Calculated properties

Compound	System	Functional	Remark	Result
amorphous oxide with a metal composition of In:Ga:Zn = 1:3:6	Zn atom (bonded to 4 O; 2.61 Å from the defect) at an O vacancy (charge +2; the missing O was bonded to 4 Zn; nearest metals Zn at 2.2 Å, Zn at 2.3 Å, Zn at 2.5 Å, Zn at 2.6 Å and Zn at 2.7 Å)	HSE06 on r2SCAN geometries	such values missed their lab check; a learned potential made the glass	C_Q (e²qQ/h) of ⁶⁷Zn 38.8 MHz
gaseous AsO2Cl⁻	doublet, anion of: chlorodioxoarsenic	ωB97X-D3(BJ)	-	Hirshfeld charge on As 0.29 e; Hirshfeld charge q(O) per atom -0.48 e; Hirshfeld charge on Cl -0.33 e; Hirshfeld spin density on As 0.39; Hirshfeld spin density on each oxygen atom 0.24; Hirshfeld spin density on Cl 0.12